First-principles data

bixbyite indium oxide in Ia-3, complex of nitrogen replacing oxygen and zinc replacing indium (NO–ZnIn), charge -1, spin 1/2, on the In site with 6 O at a mean 2.19 Å, about C1 symmetry, nucleus: In with 1 N at 2.16 Å and 5 O at 2.18 to 2.24 Å, 2.16 Å from the atom with the most spin / r2SCAN on HSE06 geometries (remark: the isotropic part lacks core polarization) / isotropic hyperfine coupling constant a_iso for ¹¹⁵In -202 MHz / b(¹¹⁵In) (A∥ = a + 2b) -3.63 MHz